First-principles data

optB86b-vdW predicts that defect chalcopyrite Ga₂HgSe₄ has a volume of 25.9 Å³ per atom.
HSE predicts that Sr₄CN₄ (Pnma) has a theoretical least direct gap of 2.27 eV.
r2SCAN+rVV10 gives the (102) surface of Cu2SBr (I-42d) a surface energy of 0.50 J/m².
r2SCAN+U+rVV10 gives the VAlO₃(-1 1 1) surface (R-3) a surface energy of 1.76 J/m².